RPBE//rev-vdW-DF2 run on reaction Ir(MeCp)(chd)* → Ir(cyclo[CH2CHCHCHCHCH])(MeCp)* + H* on Ir(111) precovered with 5.0 O per nm², 1.61 nm² cell, chd: 1,3-cyclohexadiene (remark: any barrier to entering the layer is left out) finished: ETS relative to the gas-phase reactant = 0.36 eV
RPBE//rev-vdW-DF2 run on decomposition of surface-bound MoOCl4 to surface-bound MoOCl3 and Cl on Mo(110) with 7.1 coadsorbed CH3 per nm², 1.12 nm² cell (remark: the barrier may be too high, as the path starts above the reactants' lowest state; the layer rearranges into a higher form than its reference, and a lower one may exist) finished: ETS relative to the gas-phase reactant = 0.96 eV